First-principles data

Formula	Space group	Case	Method	Remark	Result
calcite-type indium orthoborate	-	neutral point defect V$_\text{B}$, 40-atom simulation cell	DFT-LDA	-	total spin magnetic moment of the cell 3 Bohr magnetons; largest local magnetic moment (spin contribution) 0.732 Bohr magnetons
ordered AlAs$_{0.5}$P$_{0.5}$	P-4m2	neutral point defect V$_\text{As}$, 32-atom simulation cell	LAK	-	total spin magnetic moment of the cell 1 Bohr magnetons; largest local magnetic moment (spin contribution) 0.050 Bohr magnetons
double perovskite Ba2CoWO6	-	V(Ba) (q = 0) center, 30 atoms/cell	r²SCAN+rVV10	-	total spin magnetic moment of the cell 11 Bohr magnetons; largest local magnetic moment (spin contribution) 3.004 Bohr magnetons
CaMgF4	P4/mmm	Ag substituting for Ca, 1 in 4	DFT (PBEsol)	-	total spin magnetic moment of the cell 1 Bohr magnetons; largest local magnetic moment (spin contribution) 0.558 Bohr magnetons
InGaSSe	-	Ge substituting for Ga in a sheet, 1 in 9	PBEsol+D3	doubtful	total spin magnetic moment of the cell 0.500 Bohr magnetons; largest local magnetic moment (spin contribution) 0.097 Bohr magnetons
GaAl4As5	Cm	Pb substituting for Al (site 4 of 4), 1 in 20	RPBE	doubtful: the moment doesn't fit the electron count, so bands are partly filled on this k-mesh	total spin magnetic moment of the cell 0.739 Bohr magnetons; largest local magnetic moment (spin contribution) 0.079 Bohr magnetons
LAO	Cmcm	point defect Ge$_\text{Al}$ (site 2 of 2), sublattice concentration 1/6	DFT-LDA	-	total spin magnetic moment of the cell 0.998 Bohr magnetons; largest local magnetic moment (spin contribution) 0.262 Bohr magnetons
Ge$_{11}$Si	P3m1	neutral point defect V$_\text{Ge}$ (site 5 of 11), 48-atom simulation cell	r2SCAN meta-GGA	doubtful	total spin magnetic moment of the cell 0.222 Bohr magnetons; largest local magnetic moment (spin contribution) 0.070 Bohr magnetons
Ga$_5$AlAs$_5$Sb	P3m1	point defect Ge$_\text{As}$ (site 1 of 5), 20% Ge doping	DFT-LDA	doubtful	total spin magnetic moment of the cell 0.140 Bohr magnetons; largest local magnetic moment (spin contribution) 0.036 Bohr magnetons
Mg$_2$CdZnO$_4$	Cm	neutral point defect V$_\text{Mg}$ (site 2 of 2), 32-atom simulation cell	r2SCAN meta-GGA	-	total spin magnetic moment of the cell 1.989 Bohr magnetons; largest local magnetic moment (spin contribution) 0.479 Bohr magnetons
15R-silicon carbide	-	neutral point defect V$_\text{Si}$ (site 2 of 5), 70-atom simulation cell	r2SCAN meta-GGA	-	total spin magnetic moment of the cell 2 Bohr magnetons; largest local magnetic moment (spin contribution) 0.385 Bohr magnetons
aluminum antimonide	P3m1	neutral point defect V$_\text{Al}$, biaxially strained by +0.8% in the (0001) plane, cell of 36 atoms	DFT-LDA	doubtful	total spin magnetic moment of the cell 0.479 Bohr magnetons; largest local magnetic moment (spin contribution) 0.072 Bohr magnetons
InGa4AlN6	P3m1	C substituting for N (site 5 of 6), 1 in 24	vdW-DF	doubtful	total spin magnetic moment of the cell 0.217 Bohr magnetons; largest local magnetic moment (spin contribution) 0.103 Bohr magnetons
GeCr$_2$SiSe$_6$	-	point defect In$_\text{Si}$ in a sheet, sublattice concentration 1/4	DFT (PBE)	-	total spin magnetic moment of the cell 23 Bohr magnetons; largest local magnetic moment (spin contribution) 2.845 Bohr magnetons
MgHfRe$_2$Fe$_2$	Pm	neutral point defect V$_\text{Re}$ (site 3 of 4), 36-atom simulation cell	DFT (PBEsol)	doubtful	total spin magnetic moment of the cell 10.12 Bohr magnetons
cesium chloroplatinate	Fm-3m	point defect Se$_\text{Cl}$, sublattice concentration 1/24	DFT (PBE)	-	total spin magnetic moment of the cell 1 Bohr magnetons; largest local magnetic moment (spin contribution) 0.441 Bohr magnetons
germanium monotelluride	-	point defect Sb$_\text{Ge}$ in a sheet, 25% Sb doping	DFT (PBE)	doubtful	total spin magnetic moment of the cell 0.279 Bohr magnetons; largest local magnetic moment (spin contribution) 0.063 Bohr magnetons
Pb$_2$HfTiO$_6$	P4mm	neutral point defect V$_\text{Ti}$, 40-atom simulation cell	DFT (PBEsol)	-	total spin magnetic moment of the cell 2 Bohr magnetons
Mg$_2$CoO$_4$	Fd-3m	point defect Li$_\text{Mg}$, sublattice concentration 1/8	WC	doubtful	total spin magnetic moment of the cell 0.001 Bohr magnetons; largest local magnetic moment (spin contribution) 2.967 Bohr magnetons
rock-salt cesium chloride	-	neutral point defect V$_\text{Cl}$, 32-atom simulation cell	HSE06@PBE	doubtful	total spin magnetic moment of the cell 1 Bohr magnetons
ordered Sn$_{0.25}$Si$_{0.25}$Ge$_{0.5}$	P3m1	point defect In$_\text{Si}$ (site 3 of 3), sublattice concentration 1/9	HSEsol	doubtful	total spin magnetic moment of the cell 0.009 Bohr magnetons; largest local magnetic moment (spin contribution) 0.001 Bohr magnetons
Al$_7$P$_2$As$_5$	R3m	neutral point defect V$_\text{Al}$ (site 4 of 7), 56-atom simulation cell	r2SCAN meta-GGA	doubtful: the moment doesn't fit the electron count, so bands are partly filled on this k-mesh	total spin magnetic moment of the cell 1.222 Bohr magnetons; largest local magnetic moment (spin contribution) 0.322 Bohr magnetons
HfGe$_2$SiO$_8$	P2	neutral point defect V$_\text{Ge}$ (site 2 of 2), 24-atom simulation cell	DFT (PBE)	-	total spin magnetic moment of the cell 4 Bohr magnetons; largest local magnetic moment (spin contribution) 0.541 Bohr magnetons
chalcopyrite silver gallium telluride	-	point defect Sn$_\text{Ga}$, sublattice concentration 1/8	PBE0	doubtful	total spin magnetic moment of the cell 1 Bohr magnetons